DFT results

Calculations on Sr₃Cu₂Si₃ (space group Cmcm) with r2SCAN meta-GGA yield a volume per atom of 23.8 Å3/atom.